First-principles data

KBiHf₂O₆ (Amm2) (at 10 GPa) was studied in r2SCAN meta-GGA, where its hole conductivity effective mass (directional harmonic mean) equals 1.672 m_e.

Within DFT (PBE), ScGaSnO5 (P2/m) is found to have a hole conductivity effective mass (directional harmonic mean) of 5.334 m_e.

B₂NP (R3m) was studied in r2SCAN meta-GGA, where its hole conductivity effective mass (directional harmonic mean) equals 0.290 m_e.

Within vdW-DF-C09, ordered In₀.₃₇₅Ga₀.₆₂₅P (Pm) is found to have a hole conductivity effective mass (directional harmonic mean) of 0.215 m_e.